r2SCAN on r2SCAN+rVV10 geometries gives an N atom (bonded to 2 C and Hf, and to Hf of the surface; one of 2 alike) of intact adsorbed Hf(NMe2)4 on hydroxylated m-HfO2(001) slab with 7.6 bridge-bonded OH per nm² of surface (adsorbed at an areal density of 0.95/nm²) (remark: at best metastable, as a reacted form is lower) a Q_Bader of N (ground state) of -1.25 e, a final-state Bader charge of N, including the core-hole charge of -1.19 e, a gain in QTAIM electron population of the adsorbate due to the core hole (exaggerates the charge transfer) of 0.20 and a range (max − min) of N 1s shifts over like atoms in the initial-state approximation of 0.11 eV.
DFT (r2SCAN) gives migration of the nitrogen interstitial in Si2Ti (Cmcm, orthorhombic) (highest saddle point for diffusion in the (010) plane, N coordinated by 3 Si and 1 Ti) a QTAIM atomic charge q(N) of -2.23 e and a QTAIM atomic basin volume of N of 11.4 Å3.
DFT (r2SCAN) gives platinum incorporated on the silicon sublattice (Pt_Si) in beta-N4Si3 (charge -2, atom: N with 2 Si at 1.67 to 1.69 Å and 1 Pt at 2.01 Å, 2.0 Å from the defect) (remark: the ground state's spin is unsure) a QTAIM atomic charge of N in the ground state of -1.90 e and a Δq_Bader(N) relative to the pristine bulk of 0.41 e.
r2SCAN on r2SCAN+rVV10 geometries predicts that an N atom (in NH2; bonded to 2 H, and to 2 W of the surface) of the adsorbed product of the step NH3 → NH2* + H* (NH3 dissociates at a bond to H) on W(110)-(2×1) with 0.5 ML of O in threefold hollow sites (adsorbed at an areal density of 0.88/nm²) (remark: the product may have lower forms) has a Q_Bader of N (ground state) of -1.31 e, a final-state Bader charge of N, including the core-hole charge of -1.28 e and a gain in QTAIM electron population of the adsorbate due to the core hole (exaggerates the charge transfer) of 0.51.
r2SCAN on r2SCAN+rVV10 geometries predicts that an N atom (in C4H12NSi; bonded to 2 C and Si, and to Zn of the surface) of the adsorbed product of the step SiH2(NEt2)2 → SiH2(NEt2)* + NEt2* on pristine wurtzite ZnO(10-10) (adsorbed at an areal density of 0.75/nm²) (remark: the product may have lower forms) has a Q_Bader of N (ground state) of -1.49 e, a final-state Bader charge of N, including the core-hole charge of -1.32 e and a gain in QTAIM electron population of the adsorbate due to the core hole (exaggerates the charge transfer) of 0.22.
DFT (r2SCAN) predicts that magnesium incorporated on the gallium sublattice neighboring fluorine at an interstitial site (Mg_Ga–F_i) in wurtzite GaN (charge state 0) has a net atomic charge from Bader analysis for one N atom 3.3 Å from the center of the defect of -1.68 e, an average Bader charge of 2 Ga atoms 3.5 Å from the defect center of 1.59 e and an average Bader charge of 2 N atoms 3.5 Å from the defect center of -1.60 e.
r2SCAN on r2SCAN+rVV10 geometries gives an N atom (in a molecule with no bond to the surface; bonded to 2 C and Zr; one of 3 alike) of intact adsorbed ZrCp(NMe2)3 on TMS-functionalized α-cristobalite SiO2(101) with 2.4 O-TMS and 2.4 OH per nm² (adsorbed at an areal density of 0.61/nm²) (remark: one of several forms of this termination) a Q_Bader of N (ground state) of -1.29 e, a final-state Bader charge of N, including the core-hole charge of -1.21 e, a gain in QTAIM electron population of the adsorbate due to the core hole (exaggerates the charge transfer) of 0.05 and a range (max − min) of N 1s shifts over like atoms in the initial-state approximation of 0.21 eV.
r2SCAN on r2SCAN+rVV10 geometries gives an N atom (bonded to 2 C and Al, and to Ir of the surface; one of 2 alike) of intact adsorbed Al(NMe2)3 on adsorbate-free Ir(111) (adsorbed at an areal density of 0.98/nm²) a Q_Bader of N (ground state) of -1.30 e, a final-state Bader charge of N, including the core-hole charge of -1.24 e and a gain in QTAIM electron population of the adsorbate due to the core hole (exaggerates the charge transfer) of 0.62.
r2SCAN on r2SCAN+rVV10 geometries predicts that an N atom (in C2H6N; bonded to 2 C, and to 2 Cu of the surface) of the adsorbed product of the step Ta(NMe2)5 → Ta(NMe2)4* + NMe2* on adsorbate-free Cu(111) (adsorbed at an areal density of 1.14/nm²) (remark: the product may have lower forms; the hole is probably overscreened in this small cell) has a final-state Bader charge of N, including the core-hole charge of -1.15 e and a gain in QTAIM electron population of the adsorbate due to the core hole (exaggerates the charge transfer) of 0.63.
r2SCAN on r2SCAN+rVV10 geometries predicts that an N atom (in C8H20N2Si; bonded to H, C and Si) of reacted SiH2(NHtBu)2 (split into C8H20N2Si (on O and Ru) and 2 × H (on Ru)) on (2×2)-O/Ru(0001) (0.25 ML, hcp hollow) (adsorbed at an areal density of 0.57/nm²) (remark: other products may be lower) has a Q_Bader of N (ground state) of -1.59 e, a final-state Bader charge of N, including the core-hole charge of -1.37 e and a gain in QTAIM electron population of the adsorbate due to the core hole (exaggerates the charge transfer) of 0.47.
DFT (r2SCAN) gives nitrogen incorporated on the oxygen sublattice neighboring yttrium incorporated on the aluminum sublattice (N_O–Y_Al) in α-Al2O3 (R-3c, rhombohedral) (charge +1, atom: N with 1 O at 1.57 Å, 3 Al at 1.89 to 1.94 Å and 1 Y at 2.19 Å, part of the defect) a QTAIM atomic charge of N in the ground state of -1.32 e.
DFT (r2SCAN) gives nitrogen incorporated on the phosphorus sublattice neighboring oxygen incorporated on the phosphorus sublattice (N_P–O_P) in 3C-GaP (charge -1, atom: N with 4 Ga at 2.01 to 2.08 Å, part of the defect) a QTAIM atomic charge of N in the ground state of -1.36 e.
DFT (r2SCAN) gives silicon incorporated on the boron sublattice neighboring a vacant boron site (Si_B–Va_B) in cubic BN (charge -2, atom: N with 3 B at 1.46 Å, 1.7 Å from the defect) a QTAIM atomic charge of N in the ground state of -2.20 e and a Δq_Bader(N) relative to the pristine bulk of -0.01 e.
DFT (r2SCAN) predicts that germanium incorporated on the aluminum sublattice neighboring a vacant nitrogen site (Ge_Al–Va_N) in wurtzite AlN (P6_3mc, hexagonal) (charge state -2) has a net atomic charge from Bader analysis for one N atom 3.1 Å from the center of the defect of -2.42 e, a net atomic charge from Bader analysis for one Al atom 3.2 Å from the center of the defect of 2.41 e, an average Bader charge of 3 Al atoms 3.4 Å from the defect center of 2.41 e and a net atomic charge from Bader analysis for one Al atom 3.6 Å from the center of the defect of 2.41 e.
r2SCAN on r2SCAN+rVV10 geometries predicts that an N atom (in C6H18N3Si; bonded to 2 C and Si) of reacted SiH(NMe2)3 (split into C6H18N3Si (on Ta) and H (on Ta)) on bare Ta(110) (coverage 0.81 per nm²) (remark: other products may be lower) has a Q_Bader of N (ground state) of -1.55 e, a final-state Bader charge of N, including the core-hole charge of -1.32 e and a gain in QTAIM electron population of the adsorbate due to the core hole (exaggerates the charge transfer) of 0.59.
r2SCAN on r2SCAN+rVV10 geometries predicts that an N atom (in C4H10N; bonded to 2 C, and to Zr of the surface) of reacted Ta(NtBu)(NEt2)3 (split into C12H29N3Ta (on O and Zr) and C4H10N (on Zr)) on clean monoclinic ZrO2(-111) slab (adsorbed at an areal density of 0.56/nm²) (remark: other products may be lower) has a Q_Bader of N (ground state) of -1.27 e, a final-state Bader charge of N, including the core-hole charge of -1.20 e and a gain in QTAIM electron population of the adsorbate due to the core hole (exaggerates the charge transfer) of 0.29.
r2SCAN on r2SCAN+rVV10 geometries predicts that an N atom (bonded to N) of intact adsorbed N2 on adsorbate-free Co(0001) (adsorbed at an areal density of 1.19/nm²) has a Q_Bader of N (ground state) of 0.31 e, a final-state Bader charge of N, including the core-hole charge of -0.63 e, a local spin magnetic moment on N in the ground state of -0.09 μ_B, a spin magnetic moment localised on the nitrogen site with the core-level vacancy present of -0.21 μ_B and a gain in QTAIM electron population of the adsorbate due to the core hole (exaggerates the charge transfer) of 1.00.
r2SCAN on r2SCAN+rVV10 geometries predicts that an N atom (in C7H11NZr; bonded to 2 C and Zr; accepting an H bond from O) of the adsorbed product of the step O-H* + O-Zr(C5H5)(NMe2)2* → (O)2Zr(C5H5)(NMe2)* + HNMe2 (earlier: ZrCp(NMe2)3 binds at O-H and loses NMe2 as HNMe2) on hydroxylated hexagonal La2O3(0001) (10.0 OH/nm²) (adsorbed at an areal density of 0.83/nm²) (remark: one of several forms of this termination; the surface is metastable, as it has a lower form; the product may have lower forms; a little less sure, as it converged slowly) has a final-state Bader charge of N, including the core-hole charge of -1.21 e and a gain in QTAIM electron population of the adsorbate due to the core hole (exaggerates the charge transfer) of 0.20.
r2SCAN on r2SCAN+rVV10 geometries gives an N atom (bonded to 3 H, and to Si of the surface) of intact adsorbed NH3 on bare Si0.5Ge0.5(100), with buckled dimers (p(2×2)) (coverage 0.82 per nm²) (remark: one random arrangement of the alloy) a Q_Bader of N (ground state) of -1.39 e, a final-state Bader charge of N, including the core-hole charge of -1.38 e and a gain in QTAIM electron population of the adsorbate due to the core hole (exaggerates the charge transfer) of 0.28.
DFT (r2SCAN) gives N on P's site next to a vacancy of P in zinc-blende InP (F-43m) (charge -1, atom: N with 4 In at 2.22 to 2.28 Å, part of the defect) a QTAIM atomic charge of N in the ground state of -1.27 e.
r2SCAN on r2SCAN+rVV10 geometries predicts that a surface N atom (bonded to 5 Ti, and to Zn of the adsorbate; level with the adsorbate-free surface's top heavy atom) beside intact adsorbed ZnMe2 on bare (100) face of TiN (adsorbed at an areal density of 0.86/nm²) has a Q_Bader of N (ground state) of -1.79 e and a final-state Bader charge of N, including the core-hole charge of -1.50 e.
r2SCAN on r2SCAN+rVV10 geometries gives an N atom (in C4H13N2OTi; bonded to 2 C and Ti, and to Ga of the surface) of the adsorbed product of the step O-Ti(NMe2)3* + H2O → O-Ti(NMe2)2(OH)* + HNMe2 (earlier: Ti(NMe2)4 binds at O-H and loses NMe2 as HNMe2) on amorphous InGaZnO4 with 6.9 OH per nm² (coverage 0.86 per nm²) (remark: one small patch, and a learned potential made the glass; the surface is metastable, as it has a lower form; the product may have lower forms) a Q_Bader of N (ground state) of -1.27 e, a final-state Bader charge of N, including the core-hole charge of -1.20 e and a gain in QTAIM electron population of the adsorbate due to the core hole (exaggerates the charge transfer) of 0.29.
r2SCAN on r2SCAN+rVV10 geometries predicts that an N atom (in C4H12N2Ti; bonded to 2 C and Ti, and to Mo of the surface) of the adsorbed product of the step Ti(NMe2)3* → Ti(NMe2)2* + NMe2* (earlier: Ti(NMe2)4 dissociates at its bond to NMe2) on bare Mo(110) (coverage 0.89 per nm²) (remark: the product may have lower forms) has a Q_Bader of N (ground state) of -1.28 e, a final-state Bader charge of N, including the core-hole charge of -1.23 e and a gain in QTAIM electron population of the adsorbate due to the core hole (exaggerates the charge transfer) of 0.70.
DFT (r2SCAN) gives an extra N atom in amorphous Ti35Si22N43 (in one cell, at the highest saddle of the easiest endless path, with nearby atoms Si 1.71, Ti 1.92, Ti 2.15 Å away) (remark: a learned potential made the glass) an atoms-in-molecules (AIM) net charge on the N atom of -1.97 e, an est. partial vol. of N of 7.8 Å3, a difference in total cell moment, with added N minus host alone of -2.04 μ_B and a max. displacement u_max of the host atoms (reached by Ti) of 0.56 Å.